DFT results

amorphous InGaZnO₄ generated with a cooling rate of 3 K/ps, H atom (neighbours Zn at 1.64 Å (which has 3 O), In at 2.17 Å (5 O); nearest O at 2.58 and 2.75 Å) at an O vacancy holding one H (charge 0; as H on metal; the missing O was bonded to 2 In, 1 Ga and 1 Zn; nearest metals Zn at 1.9 Å, Ga at 1.9 Å, In at 2.0 Å, In at 2.4 Å and Zn at 3.2 Å)
functional: LAK on r²SCAN geometries
remark: not checked against measurements; a learned potential made the glass; it may ionize in a larger cell; this form is never the stable one in HSE06
¹H isotropic hyperfine coupling constant: 187 MHz
¹H hyperfine coupling tensor principal component (smallest in magnitude): 183 MHz
A_mid(¹H) (hyperfine principal value of intermediate magnitude): 186 MHz
principal value of A(¹H) with the largest magnitude: 192 MHz

gas-phase ion-pair formation e⁻ + HfCp2(NH2) → HfCp(NH2)⁺ + Cp⁻ + e⁻
functional: B2GP-PLYP-D3(BJ)//ωB97X-D3(BJ)
remark: not checked against measurements
thermochemical onset at 0 K: 8.91 eV

M-phase (P21/c) Hf₀.₅Zr₀.₅O₂ (001) film with 6 layers of metal ions and vacuum on both sides, interleaved Hf and Zr planes, both faces modified with 2 NH-for-O replacement(s) each per 27 Å² cell
functional: one-shot HSE06 on r²SCAN+rVV10 orbitals and geometries
remark: not checked against measurements; sensitive to the arrangement of H
ionization energy shift with respect to the bare film (referenced to the bulk band edge, average of both faces): -1.66 eV

amorphous SiO2 with 4.1 OH per nm², reaction [C2H3O2]* + Ru(EtCp)(dmpd) → dmpd* + [C2H3O2]Ru(EtCp) (Ru(EtCp)(dmpd) = (2,4-dimethylpentadienyl)(ethylcyclopentadienyl)ruthenium) at a full inhibitor layer of acetic acid (bound by AcOH + OH* → C2H3O2* + H2O; 3.4 per nm²), less one molecule per cell,, 1.45 nm² cell, gas at 10 Pa
functional: transition-state theory on ωB97M-V//r²SCAN+rVV10
remark: not checked against measurements; a higher saddle may lie on the way; from a constrained structure, not a true saddle; one patch of a glass that a learned potential made; the slab has a lower form; with estimated vibrations
log10(r_net / s⁻¹) per site at 150 °C, competing reactions neglected: -42.8
log10(r_net / s⁻¹) per site at 250 °C, competing reactions neglected: -34.9
log10(r_net / s⁻¹) per site at 350 °C, competing reactions neglected: -29.5

gaseous ReCl4
functional: ωB97X-D3(BJ)
μ: 0.00 D

a-In–Ga–Zn–O with cation ratio In:Ga:Zn = 2:2:1, O atom (bonded to 3 Ga; 3.85 Å from the defect) at interstitial H (charge -1; as a hydroxyl; nearest metals Ga at 2.3 Å, In at 2.5 Å, In at 2.7 Å, In at 2.9 Å and Zn at 3.2 Å)
functional: r²SCAN
remark: not checked against measurements; a learned potential made the glass; metals trap two of the electrons, and in HSE06 such forms are almost never as stable as charge +1; without the cell's charged background, about 0.2 eV higher per unit of positive charge; with the core hole its sign may differ
initial-state ΔBE(O 1s) vs. the O mean in the defect-free film: 0.75 eV
change in the atom's initial-state O 1s binding energy on introducing the defect: -0.02 eV

Ru2Al3 [I4/mmm], antisite disorder, long-range order parameter 0.75, where 1 is ordered and 0 random, atoms at rest, averaged over directions
functional: r²SCAN + Kubo-Greenwood on PBEsol geometries
remark: not checked against measurements; the true value may be far higher, owing to localization; run without spin, though such a defect may be magnetic
electrical resistivity in the T → 0 limit: 303 uOhm cm

bare Ru(0001), surface Ru atom (bonded to 9 Ru, and to 2 O of the adsorbate; 0.1 Å above the adsorbate-free surface's top heavy atom) beside reacted O2 (split into 2 × O (on Ru)), coverage 0.99 per nm²
functional: r²SCAN+rVV10
remark: other products may be lower
d_min(Ru–Ru): 2.61 Å
longest Ru–Ru bond: 2.84 Å
shortest Ru(surface)–O(adsorbate) bond length: 2.02 Å
length of the longest ruthenium–oxygen bond to the adsorbed species: 2.03 Å

gas-phase reaction Al(CH2tBu)Cl2 → AlCl2 + CH2tBu
functional: PBE0-D3(BJ)
remark: not checked against measurements
bond-breaking enthalpy at 298 K: 322.1 kJ mol⁻¹
ΔS(298 K, 1 bar) for the reaction: 188 J/(mol K)

CSi [P6₃mc], I2-type BSF on (0001)
functional: PBEsol on r²SCAN geometries
potential energy offset for electrons across the fault, cation-face side minus anion-face side: -0.250 eV

F interstitial in amorphous In-Ga-O (In:Ga = 1:1), total charge -1, fluoride configuration, F forming a 1.97 Å bond to Ga and a 2.24 Å bond to In
functional: r²SCAN
remark: a learned potential made the glass
highest harmonic vibrational frequency of the defect atoms (host fixed): 384 cm-1
net Bader charge of that fluorine atom: -0.80 e

pair of neutral Be and N atoms in vacuum, most stable electronic state found, E = 0 for the dissociated atoms
functional: scalar-relativistic MP2
remark: not checked against measurements
pair potential V(r) at r = 1.2 Å: 0.139 eV
pair potential V(r) at r = 1.3 Å: -0.629 eV